Calculations on the reaction O-H* + Ti(C5Me5)(OMe)3 → O-Ti(OMe)3* + C5Me5H (first ligand exchange) on hydroxylated α-cristobalite SiO₂(101) (single silanols, 4.9 OH/nm²) (lateral cell size 1.63 nm²) with r2SCAN+rVV10 (remark: this method missed its lab check on barriers) yield a forward barrier from the adsorbed state of 1.19 eV, a TS energy relative to isolated reactants of -0.15 eV and a reverse activation barrier E_a,r with respect to the adsorbed products of 0.69 eV.